## W2Mo2S7Se (space group P3m1), at 2 GPa
rev-vdW-DF2 results
average volume per atom: 18 A^3/atom

## monoclinic Ag2HgSiO4 (space group Pc), -0.8% uniaxial strain parallel to [010]
SevenNet-l3i5 (machine-learned potential) results
average volume per atom: 15 A^3/atom